Computed values

| formula | symmetry | method | result |
|---|---|---|---|
| Li(NH3)Cl | Cmc21 | vdW-DF-cx | density 1.38 g/cm³; energy above competing phases -18 meV/atom |
| NaMoO3F | P21/m | HSE06 | electronic permittivity 2.95; lowest optical vibration at Γ 73 cm⁻¹; highest vibration at Γ, with the longitudinal shift 1063 cm⁻¹ |
| Ti2TcRu | P4/mmm | r2SCAN | net magnetic moment 0.0 μB/atom |
| Ti3HgN | Pm-3m | r2SCAN | formation energy -1.0 eV/atom |
| LiRhBi | F-43m | r2SCAN | formation energy -0.2 eV/atom |
| PbBi12O20 | I23 | DD-r2SCANH with spin-orbit coupling | excess of the least direct gap over the band gap by DD-r2SCANH 0.00 eV |
| Rh2AgSn | Fm-3m | PBEsol | logarithmic mean energy of the phonons that couple 12.1 meV; product of λ and the phonons' mean square energy 25 meV² |
| CsNaO | P21/c | r2SCAN+rVV10 | net magnetic moment 0.0 μB/atom |